| compound | symmetry | case | theory | remark | result |
|---|---|---|---|---|---|
| CsZnCdBO3Cl2 | R3 | - | LDA | doubtful: it includes the strain energy of another functional's geometry | ΔHf -1.95 eV/atom |
| Ru2NiCu | P4/mmm | neutral Ru-on-Cu antisite, 36-atom cell | HSE06 | - | DOS within ~0.4 eV of EF 0.818 states/eV per atom |
| monoclinic ordered In0.75Al0.25As0.5Sb0.5 | Cm, No. 8 | Si-on-Sb substitution (Si_Sb) (site 1 of 4), 1 out of 8 | optPBE-vdW | doubtful: it includes the strain energy of another functional's geometry | ΔE_sub 0.96 eV |
| Ca2LaYAg2Te6 | C2/m | - | MACE-MPA-0 (machine-learned potential) | - | bulk elastic modulus 34 GPa |
| orthorhombic GaO (gallium monoxide) | Immm, No. 71 | (010) surface, 6.0 Å thin film | r²SCAN+D3(BJ) | - | IP 5.54 eV |
| trigonal Pb2SnSSe2 | P-3m1, No. 164 | (11-20) surface, 6.3 Å thin film | PBEsol | - | electron work function 4.07 eV |
| cubic Rb2LaOsO6 | Fm-3m, No. 225 | Sc-on-La substitution (Sc_La), 1 out of 4 | BEEF-vdW | - | ΔE_sub 1.12 eV |
| trigonal InAl5AsSb5 | P3m1, No. 156 | Cd-on-Al substitution (Cd_Al) (site 1 of 5), 1 out of 20 | r²SCAN+rVV10 | doubtful | total magnetic moment per cell 0.372 μB; highest spin magnetic moment among all atomic sites 0.050 μB |
| La3Sb2S | P-3m1 | (10-10) surface, 3.8 Å film | PET-OMat-S (machine-learned potential) | - | E_surf 1.05 J m⁻² |
| tetragonal SrZn2AlSi | I4mm, No. 107 | neutral Si vacancy (V_Si), 25 atoms/cell | PBEsol | - | DOS within ~0.4 eV of EF 0.339 states/eV per atom |
| tetragonal ordered Mg0.125Zn0.875O | I-42m, No. 121 | N-on-O substitution (N_O) (next to 4 Zn), 1 out of 16 | PBEsol | doubtful | total magnetic moment per cell 0.333 μB; highest spin magnetic moment among all atomic sites 0.137 μB |
| cubic RuCuAl | F-43m, No. 216 | - | PBEsol | - | theoretical E_LUMO − E_HOMO 0.000 eV |
| tetragonal Rh2Zn | I4/mmm, No. 139 | (001) surface, 21.9 Å thin film | r²SCAN+rVV10 | - | electron work function 5.19 eV |
| monoclinic TiHf5C5N | P2/m, No. 10 | neutral H interstitial (H_i), 24 atoms/cell | HSE06 | - | DOS within ~0.4 eV of EF 0.134 states/eV per atom |
| tetragonal La2ScRh4P3 | P-4m2, No. 115 | As-on-P substitution (As_P) (8-fold site), 1 out of 12 | r²SCAN+SOC | - | ΔE_sub 0.07 eV |
| monoclinic FePd4Co2Pt2 | C2/m, No. 12 | - | EAM (force field) | - | mean atomic volume 13.6 Å^3/atom |
| trigonal LaAu2ZnGa2 | P-3m1, No. 164 | (11-20) surface, 4.4 Å thin film | HSE06 | - | electron work function 4.18 eV |
| Ti3Si2 | P4/mbm | Mn substituting for Ti (4-fold site), 1 in 18 | HISS | - | DOS within ~0.4 eV of EF 0.442 states/eV per atom; spin polarization near the Fermi level 9.02 %; total magnetic moment per cell 2.101 μB; highest spin magnetic moment among all atomic sites 4.253 μB |
| tetragonal Nb5W4 | I4/mmm, No. 139 | - | SevenNet-l3i5 (machine-learned potential) | - | elastic constant C44 44.58 GPa; Poisson's ratio (Voigt–Reuss–Hill average) 0.400; longitudinal sound velocity vl (polycrystalline) 4.580 km/s; vt (polycrystal) 1.868 km/s; elastic Debye temperature θD 243.5 K |
| Y3C | R-3m | (11-20) surface, 8.9 Å film | optB88-vdW | - | electron work function 3.06 eV |
| trigonal Pt3S2Se2Te2 | P3m1, No. 156 | - | LDA | - | DOS within ~0.4 eV of EF 0.336 states/eV per atom |
| MoAs | P-6m2 | - | PBEsol+DMFT | - | largest persistent d-electron local moment in the paramagnet 0.091 μB; max. instantaneous d moment 1.747 μB; ratio of the quasiparticle effective mass to the band mass 1.112 |
| cubic NaCrF6 | Fm-3m, No. 225 | - | r²SCAN+rVV10 | - | mean atomic volume 16.1 Å^3/atom |
| rhombohedral Ca3TaO6 | R-3, No. 148 | neutral O vacancy (V_O) (site 1 of 2), 40-atom cell, μi = μi(pure element) | MACE-MPA-0 (machine-learned potential) | - | E_f -1.23 eV |